First-principles data

Ga2AlBAs4 (space group Cm), (010) surface, 3.8 Å film
functional: GGA-PBEsol
calculated direct band gap: 1.796 eV

YAuAgAl (space group F$\bar{4}$3m), Ag$_{Al}^{0}$, 32-atom simulation cell, with respect to the elemental phases
functional: HSE
remark: doubtful: it includes the strain energy of another functional's geometry
E$_{f}$: 0.68 eV

RbVO3 (space group Pbcm), (010) surface, 5.7 Å film
functional: r²SCAN
VBM depth below vacuum: 6.45 eV

ScGa$_{4}$Al$_{3}$N$_{8}$ (space group Cm)
functional: GW (G₀W₀@r2SCAN)
calculated widest gap in the density of states around E$_{F}$: 4.194 eV
calculated HOMO-LUMO gap: 4.194 eV